{"compound": "cubic Ag7 Ni1", "space_group": "Fm-3m", "system": "Cd(Ag) (next to 12 Ag), 1 out of 28", "method": "r²SCAN+rVV10", "density of states within about 0.4 eV of the Fermi energy [states/eV per atom]": 0.334}
{"compound": "BaPt4B4", "space_group": "I4/m", "method": "HLE17", "density of states within about 0.4 eV of the Fermi energy [states/eV per atom]": 0.258}
{"compound": "rhombohedral Ba1 F1 O2", "space_group": "R3m", "method": "r²SCAN", "density of states within about 0.4 eV of the Fermi energy [states/eV per atom]": 0.837}
{"compound": "tetragonal Mo8 Ti15 V1 Zr8", "space_group": "I4mm", "method": "HISS", "density of states within about 0.4 eV of the Fermi energy [states/eV per atom]": 0.997}
{"compound": "tetragonal Al2 Cu2 Hf2 Ni1 Rh1", "space_group": "P-4m2", "method": "r²SCAN-L", "density of states within about 0.4 eV of the Fermi energy [states/eV per atom]": 0.510}
{"compound": "hexagonal Al1 N2 Zr3", "space_group": "P63/mmc", "system": "O(N), 1 out of 12", "method": "OFR2", "density of states within about 0.4 eV of the Fermi energy [states/eV per atom]": 0.399}
{"compound": "monoclinic Ir1 O5 Sr1 Zn1", "space_group": "C2/c", "system": "V(O)[0] (site 1 of 3), cell size N_atoms = 32", "method": "r²SCAN", "remark": "doubtful", "density of states within about 0.4 eV of the Fermi energy [states/eV per atom]": 0.312, "electron spin polarization in an energy window around EF [%]": -17.71, "total spin moment ms of the cell [μ_B]": 5.995, "largest single-site spin moment (m_max) [μ_B]": 0.867}
{"compound": "monoclinic Mo1 S8 Ta1 W2", "space_group": "Cm", "system": "P(S) (site 1 of 8), 1 out of 32", "method": "HSE06+D3(BJ)", "density of states within about 0.4 eV of the Fermi energy [states/eV per atom]": 0.230}
{"compound": "HfZrInAl", "space_group": "P4mm", "system": "Ge substituting for Al, 1 in 8", "method": "GGA-PBEsol", "density of states within about 0.4 eV of the Fermi energy [states/eV per atom]": 0.650}
{"compound": "cubic Cu2 O1 Ti3", "space_group": "P4132", "system": "Mn(Cu), 1 out of 8", "method": "LDA", "density of states within about 0.4 eV of the Fermi energy [states/eV per atom]": 0.972, "electron spin polarization in an energy window around EF [%]": 0.03, "total spin moment ms of the cell [μ_B]": 1.294, "largest single-site spin moment (m_max) [μ_B]": 2.109}
{"compound": "orthorhombic C2 Ge6 Si7 Sn1", "space_group": "Imm2", "system": "Sn(Si)[0] (next to 4 Ge), cell size N_atoms = 32", "method": "HSE", "density of states within about 0.4 eV of the Fermi energy [states/eV per atom]": 0.131}
{"compound": "cubic In1 Pd4 Sr1", "space_group": "F-43m", "method": "r²SCAN+D3(BJ)-ATM", "density of states within about 0.4 eV of the Fermi energy [states/eV per atom]": 0.415}
{"compound": "tetragonal Fe5 Nb1 V4", "space_group": "P4/mmm", "system": "Ru(Fe) (14-fold site), 1 out of 20", "method": "r²SCAN", "remark": "doubtful", "density of states within about 0.4 eV of the Fermi energy [states/eV per atom]": 0.896, "electron spin polarization in an energy window around EF [%]": 17.53, "total spin moment ms of the cell [μ_B]": 18.14, "largest single-site spin moment (m_max) [μ_B]": 2.455}
{"compound": "hexagonal Co3 Mo1 Nb3", "space_group": "P6mm", "method": "SOGGA", "density of states within about 0.4 eV of the Fermi energy [states/eV per atom]": 0.998}
{"compound": "L12 MnNi3", "space_group": "Pm-3m", "system": "Nb(Ni), 1 out of 24", "method": "r²SCAN", "density of states within about 0.4 eV of the Fermi energy [states/eV per atom]": 0.604, "electron spin polarization in an energy window around EF [%]": -28.89, "largest single-site spin moment (m_max) [μ_B]": 3.643}
{"compound": "rhombohedral Cu1 Ir1 Ni2 Sc4", "space_group": "R-3m", "method": "GGA-PBEsol", "density of states within about 0.4 eV of the Fermi energy [states/eV per atom]": 0.608, "Voigt–Reuss–Hill shear modulus [GPa]": 55.95, "aggregate Young's modulus Y (VRH) [GPa]": 146.1, "c11 [GPa]": 202.1, "c12 [GPa]": 89.61, "c13 [GPa]": 85.44}
{"compound": "Mg5Au3", "space_group": "I4/mcm", "system": "Zn substituting for Au (next to 10 Mg), 16.7% Zn", "method": "LDA", "remark": "doubtful", "density of states within about 0.4 eV of the Fermi energy [states/eV per atom]": 0.240}
{"compound": "monoclinic Hf2 Ni4 Si4 Zr1", "space_group": "C2/m", "system": "Si(i)[0], cell size N_atoms = 33", "method": "r²SCAN", "density of states within about 0.4 eV of the Fermi energy [states/eV per atom]": 0.379}
{"compound": "Zr2TaSi2", "space_group": "P4/mbm", "method": "LDA", "remark": "doubtful: the average over energy may be far from the value at the Fermi level itself, and can even change the other way", "density of states within about 0.4 eV of the Fermi energy [states/eV per atom]": 0.483}
{"compound": "La4CuO7", "space_group": "C2/m", "method": "MS0", "density of states within about 0.4 eV of the Fermi energy [states/eV per atom]": 0.060}
{"compound": "monoclinic Bi1 C1 Ge1 Sc4", "space_group": "P21/m", "system": "Au(Bi), 1 out of 4", "method": "r²SCAN", "density of states within about 0.4 eV of the Fermi energy [states/eV per atom]": 0.383}
{"compound": "orthorhombic C2 Nb4 Si1", "space_group": "Cmcm", "system": "In(Si), 1 out of 6", "method": "r²SCAN+SOC", "density of states within about 0.4 eV of the Fermi energy [states/eV per atom]": 0.391}
{"compound": "Sc4RhPd3", "space_group": "P4/mmm", "system": "Ag substituting for Pd (next to 6 Pd and 8 Sc), 1 in 12", "method": "r²SCAN", "density of states within about 0.4 eV of the Fermi energy [states/eV per atom]": 0.621}
{"compound": "trigonal S1 Se3 Ta1 W1", "space_group": "P3m1", "system": "Bi(W) (next to 6 Se), 1 out of 6", "method": "r²SCAN", "density of states within about 0.4 eV of the Fermi energy [states/eV per atom]": 0.420}